Simulation summary

DFT-PBEsol predicts that rock-salt ZrN has a DOS within ~0.2 eV of E_F of 0.324 states/eV per atom and a mean Fermi velocity ⟨v_F⟩ of 10.41 10⁵ m/s.
PW91 predicts that rutile NbO2 has a DOS within ~0.2 eV of E_F of 0.489 states/eV per atom.
r²SCAN+D3(BJ) gives HgGa (space group Aem2) (remark: doubtful) a DOS within ~0.2 eV of E_F of 0.311 states/eV per atom.
revPBE gives V3PdCu3Zn (space group P4mm) a DOS within ~0.2 eV of E_F of 0.694 states/eV per atom.
BLYP predicts that HfZr2CrN4 (space group P4mm) (remark: not the ground state) has a DOS within ~0.2 eV of E_F of 0.359 states/eV per atom, a spin polarisation in the vicinity of the Fermi level of 11.78 % and a maximum local spin moment of 2.432 Bohr magnetons.
LAK predicts that SnPb2SiGe4 (space group Amm2) (+0.75% biaxial strain in the (010) plane) (remark: doubtful: the average over energy may be far from the value at the Fermi level itself, and can even change the other way) has a DOS within ~0.2 eV of E_F of 0.059 states/eV per atom.
DFT-PBE gives Ti3Al (space group I4/mmm) a DOS within ~0.2 eV of E_F of 1.063 states/eV per atom and a mean Fermi velocity ⟨v_F⟩ of 2.056 10⁵ m/s.
DFT-PBE gives Cu6PbSb (space group P4/mmm) a DOS within ~0.2 eV of E_F of 0.295 states/eV per atom.